Computed values

[LDA] ordered Pt2Ge0.25Si0.75 (P2/m), +0.5% biaxial strain in the (001) plane (remark: doubtful: it includes the strain energy of another functional's geometry): energy relative to the unstrained cell = 2.188 meV/atom
[WC] C2Ta3 (P63/mmc) (remark: doubtful: the k-mesh, or the interpolation on it, may be too coarse): density of states within about 0.2 eV of the Fermi level = 0.572 states/eV per atom